Simulation summary

zinc-blende CdTe in F-43m; AMSET without the carriers' screening of phonons (r2SCAN's bands fitted to HSE06's, with spin-orbit coupling); rate at which polar phonons scatter electrons in the pure crystal at 900 K: 92.1 per ps